Simulation summary

According to r²SCAN, YCo4Ge6 (space group I-42m) has an Y 4d electron count per atom (filled states) of 2.2, an E_F-referenced center of mass of the occupied Y 4d partial DOS of -3.76 eV, a Co 3d electron count per atom (filled states) of 8.0, an E_F-referenced center of mass of the occupied Co 3d partial DOS of -2.29 eV, a Ge 4s electron count per atom (filled states) of 1.4 and an E_F-referenced center of mass of the occupied Ge 4s partial DOS of -9.30 eV.
According to r²SCAN, Mg4Rh5Sn (space group P4/mmm) has a Rh 4d electron count per atom (filled states) of 8.8, an E_F-referenced center of mass of the occupied Rh 4d partial DOS of -2.06 eV, a Sn 5s electron count per atom (filled states) of 1.2, an E_F-referenced center of mass of the occupied Sn 5s partial DOS of -8.92 eV, a Sn 5p electron count per atom (filled states) of 2.6 and an E_F-referenced center of mass of the occupied Sn 5p partial DOS of -4.56 eV.
At the r2SCAN+rVV10 level, C8H10N4NiO6S2 (space group P-1) shows a N 2p electron count per atom (filled states) of 3.6, a N 2p-band center vs. VBM (occupied states) of -6.73 eV, a H 1s electron count per atom (filled states) of 0.5, a H 1s-band center vs. VBM (occupied states) of -7.85 eV, a S 3p electron count per atom (filled states) of 4.4 and a S 3p-band center vs. VBM (occupied states) of -1.99 eV.
At the r²SCAN level, LaGa4Am3O12 (space group Pm) shows a La 5d electron count per atom (filled states) of 1.1, a La 5d-band center vs. VBM (occupied states) of -4.36 eV, a La 4f electron count per atom (filled states) of 0.2, a La 4f-band center vs. VBM (occupied states) of -3.45 eV, a Ga 4s electron count per atom (filled states) of 0.5 and a Ga 4s-band center vs. VBM (occupied states) of -7.67 eV.
According to r2SCAN+U, YCr2MoO6 (space group R3) has an Y 4d electron count per atom (filled states) of 1.2, an Y 4d-band center vs. VBM (occupied states) of -4.28 eV, a Cr 3d electron count per atom (filled states) of 4.1, a Cr 3d-band center vs. VBM (occupied states) of -2.65 eV, a Mo 4d electron count per atom (filled states) of 4.1 and a Mo 4d-band center vs. VBM (occupied states) of -2.51 eV.
At the r²SCAN level, SrPtGa4 (space group Cmcm) shows a Pt 5d electron count per atom (filled states) of 9.0, an E_F-referenced center of mass of the occupied Pt 5d partial DOS of -3.96 eV, a Ga 4s electron count per atom (filled states) of 1.2, an E_F-referenced center of mass of the occupied Ga 4s partial DOS of -6.04 eV, a Ga 4p electron count per atom (filled states) of 2.1 and an E_F-referenced center of mass of the occupied Ga 4p partial DOS of -3.15 eV.
At the r2SCAN+U+rVV10 level, Ni(UO2)2(PO4)2·12H2O (space group P-1) shows a H 1s electron count per atom (filled states) of 0.4, a H 1s-band center vs. VBM (occupied states) of -6.73 eV, a P 3p electron count per atom (filled states) of 1.0, a P 3p-band center vs. VBM (occupied states) of -5.27 eV, an O 2p electron count per atom (filled states) of 4.9 and an O 2p-band center vs. VBM (occupied states) of -3.25 eV.
According to r²SCAN, La3In5 (space group Cmcm) has a La 5d electron count per atom (filled states) of 2.2, an E_F-referenced center of mass of the occupied La 5d partial DOS of -1.59 eV, a La 4f electron count per atom (filled states) of 0.1, an E_F-referenced center of mass of the occupied La 4f partial DOS of -1.04 eV, an In 5s electron count per atom (filled states) of 1.1 and an E_F-referenced center of mass of the occupied In 5s partial DOS of -5.14 eV.
At the r²SCAN level, ScPt2In7 (space group I4/mmm) shows an In 5p electron count per atom (filled states) of 2.0 and an E_F-referenced center of mass of the occupied In 5p partial DOS of -3.61 eV.
According to r²SCAN, Tl2Sr(SeO4)2 (space group R-3m) has an O 2p electron count per atom (filled states) of 4.9 and an O 2p-band center vs. VBM (occupied states) of -2.08 eV.
According to r²SCAN, Mg2Pd4SnSb (space group R-3m) has a Pd 4d electron count per atom (filled states) of 9.5, an E_F-referenced center of mass of the occupied Pd 4d partial DOS of -3.39 eV, a Sn 5s electron count per atom (filled states) of 1.4, an E_F-referenced center of mass of the occupied Sn 5s partial DOS of -8.36 eV, a Sn 5p electron count per atom (filled states) of 3.2 and an E_F-referenced center of mass of the occupied Sn 5p partial DOS of -3.72 eV.
According to r²SCAN, Ba8In2Ga (space group C2/m) has a Ba 5p electron count per atom (filled states) of 6.0, an E_F-referenced center of mass of the occupied Ba 5p partial DOS of -14.47 eV, an In 5s electron count per atom (filled states) of 1.7, an E_F-referenced center of mass of the occupied In 5s partial DOS of -4.82 eV, an In 5p electron count per atom (filled states) of 3.6 and an E_F-referenced center of mass of the occupied In 5p partial DOS of -0.76 eV.
According to r2SCAN+U, Ba3Cu2O4F2 (space group I4/mmm) has a F 2p electron count per atom (filled states) of 5.8 and a F 2p-band center vs. VBM (occupied states) of -4.36 eV.
At the r2SCAN+rVV10 level, SrCdSn2Cl8 (space group P-1) shows a Cd 4d electron count per atom (filled states) of 10, a Cd 4d-band center vs. VBM (occupied states) of -7.64 eV, a Sn 5s electron count per atom (filled states) of 1.9, a Sn 5s-band center vs. VBM (occupied states) of -4.31 eV, a Sn 5p electron count per atom (filled states) of 1.3 and a Cl 3p electron count per atom (filled states) of 5.6.
According to r2SCAN+rVV10, C15H20N2O (space group Cc) has a N 2p electron count per atom (filled states) of 3.2 and a N 2p-band center vs. VBM (occupied states) of -4.80 eV.
According to r²SCAN, Pa2O4Te (space group R-3m) has a Pa 6d electron count per atom (filled states) of 1.7, a Pa 6d-band center vs. VBM (occupied states) of -6.06 eV, a Pa 5f electron count per atom (filled states) of 1.5, a Pa 5f-band center vs. VBM (occupied states) of -4.36 eV, an O 2p electron count per atom (filled states) of 4.6 and an O 2p-band center vs. VBM (occupied states) of -5.37 eV.
At the r²SCAN level, Sc3GaS (space group Pnma) shows a Sc 3d electron count per atom (filled states) of 1.9, an E_F-referenced center of mass of the occupied Sc 3d partial DOS of -1.98 eV, a Ga 4s electron count per atom (filled states) of 1.3, an E_F-referenced center of mass of the occupied Ga 4s partial DOS of -6.28 eV, a Ga 4p electron count per atom (filled states) of 2.8 and an E_F-referenced center of mass of the occupied Ga 4p partial DOS of -1.77 eV.
According to r²SCAN, Ge14Si15P3 (space group P1) has a P 3p electron count per atom (filled states) of 3.5 and an E_F-referenced center of mass of the occupied P 3p partial DOS of -5.39 eV.
According to r²SCAN, Y3Sc5S8 (space group R-3m) has an Y 4d electron count per atom (filled states) of 2.2, a Sc 3d electron count per atom (filled states) of 2.0, an E_F-referenced center of mass of the occupied Sc 3d partial DOS of -3.46 eV, a S 3p electron count per atom (filled states) of 4.7 and an E_F-referenced center of mass of the occupied S 3p partial DOS of -5.62 eV.
According to r²SCAN, Sc5Zr5Ga6 (space group Amm2) has a Ga 4p electron count per atom (filled states) of 2.7 and an E_F-referenced center of mass of the occupied Ga 4p partial DOS of -1.64 eV.
According to r²SCAN, Sc4Ru3Ge (space group R-3m) has a Ge 4p electron count per atom (filled states) of 3.2 and an E_F-referenced center of mass of the occupied Ge 4p partial DOS of -2.98 eV.
At the r2SCAN+rVV10 level, Ba6PtSb2N (space group P21/c) shows a Sb 5p electron count per atom (filled states) of 4.8, an E_F-referenced center of mass of the occupied Sb 5p partial DOS of -2.22 eV, a N 2p electron count per atom (filled states) of 4.7 and an E_F-referenced center of mass of the occupied N 2p partial DOS of -2.03 eV.
According to r²SCAN, K2W3O9(TeO3) (space group P21/c) has a K 3p electron count per atom (filled states) of 6.0, a K 3p-band center vs. VBM (occupied states) of -11.38 eV, a W 5d electron count per atom (filled states) of 3.1, a W 5d-band center vs. VBM (occupied states) of -4.32 eV, a Te 5s electron count per atom (filled states) of 1.3 and a Te 5s-band center vs. VBM (occupied states) of -7.46 eV.
At the r²SCAN level, TbRuGe (space group Pnma) shows a Tb 5d electron count per atom (filled states) of 2.2, an E_F-referenced center of mass of the occupied Tb 5d partial DOS of -2.27 eV, a Ru 4d electron count per atom (filled states) of 7.5, an E_F-referenced center of mass of the occupied Ru 4d partial DOS of -2.02 eV, a Ge 4s electron count per atom (filled states) of 1.3 and an E_F-referenced center of mass of the occupied Ge 4s partial DOS of -9.03 eV.